DFT results

We ran GFN1-xTB (tight binding) on MoW3Se12 (P4) (remark: doubtful: the cell and its end members may not have kept one structure) and found that its mixing energy relative to WSe₃ and MoSe₃ in the P4/ncc structure is -4.076 meV atom⁻¹.